Calculated properties

formula	symmetry	method	density of states within about 0.2 eV of the Fermi level [states/eV per atom]	mean Fermi velocity [10⁵ m/s]
MgTiPtIr	F$\bar{4}$3m, No. 216	SOGGA11	0.673	4.276